First-principles data

Formula & Symmetry & System & Method & Distance from the As atom to its nearest neighbour, Si (charge -2) [Å] & Displacement of the As atom from the lattice site (charge -2) [Å] \\
\hline
Si$_2$ON$_2$ (disilicon dinitride oxide) & #36 & arsenic-for-nitrogen substitution & hybrid DFT (HSE06) & 2.19 & 2.25 \\